melt-quenched amorphous InGaZnO4 (quench rate 3 K/ps), Ga atom (bonded to 5 O at 1.84 to 2.12 Å), quenched sample no. 1, free of defects by HSE06 on r2SCAN geometries (remark: such values missed their lab check; a learned potential made the glass) => ⁷¹Ga quadrupole coupling constant (C_Q) -13.5 MHz